DFT results

[r2SCAN+U] NiSeO3 (Pnma): maximum altermagnetic spin splitting = 0.13 eV, average altermagnetic spin splitting = 0.022 eV, energy of the lowest non-altermagnetic order relative to the lowest altermagnetic order = 3.0 meV per magnetic atom
[r2SCAN+U] MnTcO3 (Pnma): maximum altermagnetic spin splitting = 0.25 eV, average altermagnetic spin splitting = 0.038 eV, energy of the lowest non-altermagnetic order relative to the lowest altermagnetic order = 10.0 meV per magnetic atom